Computed values

added aluminum atom in amorphous SiO₂ of normal density made by bond switching, charge +1, mean over cells' lowest sites by DFT (r2SCAN) (remark: the glass is a bond-switching model) -> Bader charge of Al 2.59 e, net spin moment 0 μB
AlCTi₂ in P6₃/mmc, No. 194, Bᵢ center, most stable site, B next to 3 Al, B taken from α-rhombohedral B by RPBE on rescaled r2SCAN geometries (remark: not checked against measurements) -> solution energy (without zero-point energy) 0.39 eV
Ni(tmeda)Cl2 adsorbed on Al/Ni-terminated NiAl(110), tmeda: tetramethylethylenediamine by rev-vdW-DF2 (remark: this method missed its lab check on binding energies) -> harmonic free energy of adsorption at 10 Pa (200 °C) -0.34 eV, harmonic free energy of adsorption at 10 Pa (300 °C) -0.08 eV, harmonic free energy of adsorption at 10 Pa (400 °C) 0.17 eV
the gas-phase reaction As(OH)3 → As(OH)2 + OH by CCSD(T)//PBE0-D3(BJ) (remark: not checked against measurements) -> bond dissociation enthalpy at 298 K 381.2 kJ/mol
Ag in Fm-3m, W on Ag's site by RPBE (remark: it's magnetic in only some functionals) -> local magnetic moment of the W defect atom along the cell's 2.04 μB
peroxide defect (q = +2) formed by hole self-trapping in amorphous In-Ga oxide with In:Ga = 1:5, on atoms within a few Å of an O site at the top of the valence band, originally bonded to Ga at 1.77 Å, Ga at 1.79 Å, Fermi level at the conduction band minimum, against the perfect film by HISS (remark: a learned potential made the glass; not checked against measurements, and a related check on crystals missed; one site in one model) -> formation energy (charge +2) 5.37 eV
metathesis reaction NbBr₅ + Al(C₂H₅)₃ → Nb(C₂H₅)Br₄ + Al(C₂H₅)₂Br in the gas phase by ωB97X-D3(BJ) -> reaction entropy at 298 K and 1 bar 8.0 J/(mol K), zero-point contribution to the reaction enthalpy 4.4 kJ/mol
gaseous Mn(OAc), name: (acetato)manganese by binary-encounter-Bethe (BEB) theory on Hartree-Fock orbitals with an ωB97M-V threshold (remark: not checked against measurements; Hartree-Fock's electronic state may differ from DFT's) -> total electron-impact ionization cross section at 50 eV 9.08 Å², total electron-impact ionization cross section at 70 eV 9.89 Å², total electron-impact ionization cross section at 100 eV 9.97 Å², total electron-impact ionization cross section at 200 eV 8.49 Å², total electron-impact ionization cross section at 500 eV 5.34 Å², total electron-impact ionization cross section at 1000 eV 3.35 Å²
gaseous Al(CH2SiMe3)Cl2⁺, doublet, rearranged, cation of: dichloro(trimethylsilylmethyl)aluminium by ωB97X-D3(BJ) -> shortest Al-C distance 2.155 Å, shortest Al-Cl distance 2.057 Å
amorphous 2:1:1 indium-gallium-zinc oxide, O atom (bonded to 2 In and 1 Zn; 3.72 Å from the defect) at an O vacancy holding one H (charge +1; as H on metal; the missing O was bonded to 1 In, 1 Ga and 1 Zn; nearest metals Ga at 1.7 Å, Zn at 2.1 Å, In at 2.1 Å, In at 3.6 Å and In at 3.8 Å) by HSE06 on r2SCAN geometries (remark: such values missed their lab check; a learned potential made the glass) -> quadrupole coupling C_Q of ¹⁷O 5.14 MHz
aqueous reaction Si(OH)F₂-OH + HF (Si-O bond cleavage), 3 further explicit waters, etchant at 1 mol/L, associative path by ωB97M-V/SMD//B3LYP-D4 (remark: this method missed its lab check; the change with temperature is unreliable) -> Gibbs energy barrier at 80 °C (largest rise from the reactants or any minimum reached first) 41.5 kJ/mol, log10 of the Eyring rate per bond in s⁻¹ (80 °C, 1 mol/L of etchant) 6.7
substrate-free 1L black phosphorus (phosphorene) with one adsorbed Ag atom by hybrid DFT (HSE06) (remark: not checked against measurements) -> formation energy when neutral (from fcc Ag) 1.52 eV
Cl on O's site in amorphous InGaZnO4 (cooled at 270 K/ps), mean over sites by HISS (remark: a learned potential made the glass; not checked against measurements; the sites that gave a value needn't be typical) -> reaction energy of filling the O vacancy (negative if favourable) (from ½Cl2, charge 0 when empty and +1 when filled, Fermi level at the conduction band minimum) -1.71 eV, reaction energy of filling the O vacancy (negative if favourable) (from ½Cl2, charge +2 when empty and +1 when filled, Fermi level at the conduction band minimum) -2.51 eV
boron nitride in F4̄3m, No. 216, Nᵢ center, charge -1, atom: N with 1 N at 1.31 Å and 2 B at 1.39 Å, part of the defect by DFT (r2SCAN) -> Bader charge of N (ground state) -1.53 e, change in the Bader charge of N (from the perfect crystal) 0.66 e
Heusler Cu₂InSc in Fm3̄m, No. 225 by r2SCAN with spin–orbit coupling (remark: not checked against measurements) -> electron-phonon coupling constant λ 0.293, transport electron-phonon coupling constant λ_tr 0.326, logarithmic average phonon energy ω_log 13.5 meV
diamond cubic Si in Fd-3m, interstitial Mg, charge +2, no free-carrier scattering, 1e20 defects/cm³ by HSE06 (partly with r2SCAN force constants) + T-matrix and Boltzmann transport (remark: the same calculation in r2SCAN missed its lab check on dopants that give free carriers) -> lattice thermal conductivity at 300 K (free paths limited by boundaries to 20 nm) 14.0 W/(m K), lattice thermal conductivity at 300 K (free paths limited by boundaries to 100 nm) 30.1 W/(m K), lattice thermal conductivity at 300 K (free paths limited by boundaries to 1000 nm) 58.8 W/(m K)
monoclinic hafnium dioxide, (Hᵢ–V_O) defect complex, charge -1, at a 4-fold site of O, C1 symmetry, local vibrational mode: the 2nd highest of 3 by PBEsol at r2SCAN's lattice -> harmonic wavenumber 1144 cm-1
thermal ALD of TiSi2 on Si-terminated C54-TiSi2(111) from Ti(N(CH3)2)2Cl2, then SiCl4, then H2, doses: 10 Pa for 2 s then 100 Pa for 10 s then 100 Pa for 10 s, with 5 s purges by a mean-field microkinetic model on optB88-vdW//rev-vdW-DF2 (worse than guessing on published processes) (remark: this model missed its lab check; growth from the precursor alone may be false; the model has no sink for the precursor's carbon, so any that stays limits growth; saturation is unsure, as dense layers rebuild the surface; no growth of TiSi2, with solid TiN favoured; that may be false, as this functional puts deposition too far uphill) -> net Si growth per cycle (100 °C) 0.00 atoms/nm², net Ti growth per cycle (100 °C) 0.00 atoms/nm²
Si atom occupying an Ta site in amorphous Ta₅₀Si₂₀N₃₀, mean over sites by RPBE on r2SCAN geometries (remark: not checked against measurements; a learned potential made the glass; some hops end in hardly any well; sites were chosen for an easy hop of the host's atom) -> barrier to hop into a neighbouring Ta vacancy 0.62 eV
α-quartz SiO2 in P3221, interstitial O next to interstitial O, charge +1, spin 1/2, about C2 symmetry, nucleus: Si with 4 O at 1.59 to 1.64 Å, 2.82 Å from the atom with the most spin, mean of 2 alike by r2SCAN on HSE06 geometries -> net spin on the atom (in its Voronoi cell) 0.002 electrons
ordered Ge₀.₂₅Si₀.₇₅ in P4̄m2, No. 115, Sb_Si center, an ordered alloy, on the 2g site with 2 Si + 2 Ge neighbours at a mean 2.38 Å, with the pure elements as reservoirs by rev-vdW-DF2 with HSE06 band edges (remark: not checked against measurements) -> formation energy with Fermi level in mid gap 0.77 eV, most stable charge with Fermi level in mid gap 1 e
gas-phase reaction BMe2(NEtMe) → BMe(NEtMe) + Me by a collision-limit estimate on ωB97M-V//PBE0-D3(BJ) (remark: not checked against measurements) -> log10 of an upper bound on the high-pressure rate constant in s⁻¹ (200 °C) -28.9, log10 of an upper bound on the high-pressure rate constant in s⁻¹ (300 °C) -20.6, log10 of an upper bound on the high-pressure rate constant in s⁻¹ (400 °C) -14.7
Mo(110) (clean surface), Si atom (in C3H9Si; bonded to 3 C, and to 3 Mo of the surface) of the adsorbed product of the step SiMe3(NMe2) → SiMe3* + NMe2*, coverage 0.89 per nm² by PBEsol ΔSCF on r2SCAN+rVV10 geometries (remark: its lab check passed, but had no case like this; the product may have lower forms) -> core-level Si 2p3/2 binding energy (from the Fermi level, calibrated to one measured line) 99.92 eV
am-In₂O₃, O atom (bonded to 3 In; 1.71 Å from the defect) at interstitial H (charge +1; as a hydroxyl; nearest metals In at 2.6 Å, In at 2.7 Å, In at 2.8 Å, In at 2.9 Å and In at 3.1 Å) by DFT (r2SCAN) (remark: such values missed their lab check; a learned potential made the glass) -> quadrupole coupling C_Q of ¹⁷O 2.98 MHz, field-gradient asymmetry η 0.59